First-principles data

| Formula | System | Method | Remark | Result |
|---|---|---|---|---|
| ZnO(0001) (wurtzite, hydroxylated, 5.6 bridging OH/nm²) | surface Zn atom (bonded to 3 O, and to O of the adsorbate; 1.2 Å below the adsorbate-free surface's top heavy atom) beside reacted EtOH (split into C2H5O (on Zn) and H (on O)), surface coverage 0.92 nm⁻² | PBEsol ΔSCF on r2SCAN+rVV10 geometries | the slab has an unscreened polarization field; the slab's own field lowers the top's lines by roughly 0.2 eV against the substrate's; other products may be lower | binding energy offset of the zinc 2p3/2 photoemission peak from the substrate's own peak 0.05 eV |
| bare a-InGaZnO4 | surface Zn atom (bonded to 3 O, and to C of the adsorbate; 1.6 Å below the adsorbate-free surface's top heavy atom) beside intact adsorbed GaMe3, surface coverage 0.86 nm⁻² | r2SCAN ΔSCF on r2SCAN+rVV10 geometries | its lab check passed, but had no case like this; one small patch, and a learned potential made the glass; at best metastable, as a reacted form is lower | binding energy offset of the zinc 2p3/2 photoemission peak from the substrate's own peak 0.30 eV; initial-state Zn 2p3/2 chemical shift referenced to the substrate signal 0.34 eV; final-state contribution to the Zn 2p3/2 core-level shift relative to the substrate peak -0.04 eV |
| pristine α-Al2O3(0001) | Zn atom (bonded to 2 C, and to O and Al of the surface) of intact adsorbed ZnEt2, surface coverage 0.73 nm⁻² | HSE06 ΔSCF on r2SCAN+rVV10 geometries | not checked against measurements; at best metastable, as a reacted form is lower | core-level Zn 2p3/2 binding-energy shift (relative to Zn bonded to 2 C in gaseous ZnEt2) -0.62 eV |
| clean MgO(100) slab | Zn atom (bonded to 2 C, and to O of the surface) of intact adsorbed ZnEt2, surface coverage 0.71 nm⁻² | HSE06 ΔSCF on r2SCAN+rVV10 geometries | not checked against measurements | core-level Zn 2p3/2 binding-energy shift (relative to Zn bonded to 2 C in gaseous ZnEt2) -2.22 eV |